First-principles data

Task: estimate the PET-OMat-S (machine-learned potential) result for HfTi4N5 in I4/m.
Answer: energy of formation -1.78 eV per atom

Task: estimate the r²SCAN result for S substituting for N in ZrNbN2 in P-6m2 (1 in 18).
Answer: substitution energy 2.65 eV

Task: estimate the MS2 result for lead substituting for thallium in Tl2VCS in P-6m2 (7.14% Pb).
Answer: density of states within about 0.4 eV of the Fermi level 0.219 states/eV per atom, spin polarisation near the Fermi level 21.76 %, net spin moment of the cell 7.046 μB and largest spin moment on one atom 1.335 μB

Q: What does r²SCAN give for Cd2Hg2MgZnTe6 in C2?
A: The calculated band gap is 0.84 eV.

Task: estimate the r²SCAN result for a neutral Ni vacancy (3-fold site) in Ni20B6Sn3 in Fm-3m (29-atom cell, from the pure elements).
Answer: defect formation energy 1.45 eV

Task: estimate the GGA-PBEsol result for the (11-20) face of ordered In0.4Ga0.6As in R3m (4.1 Å film).
Answer: electron affinity 3.71 eV

Task: estimate the HSE03 result for carbon substituting for nitrogen (site 3 of 3) in BaSi6N8 in Imm2 (1 in 16).
Answer: calculated widest gap near the Fermi level 1.802 eV, calculated gap between filled and empty levels 1.730 eV, net spin moment of the cell 1 μB and largest spin moment on one atom 0.356 μB

Q: What does DFT-LDA give for zinc-blende Si0.5Ge0.5?
A: The calculated band gap is 0.47 eV.
Measurements on Si0.5Ge0.5 (alloy, amorphous) find an optical gap of 1.45 eV (film, hydrogenated a-Si,Ge:H, about 50 at.% Ge, glow discharge, Tauc plot).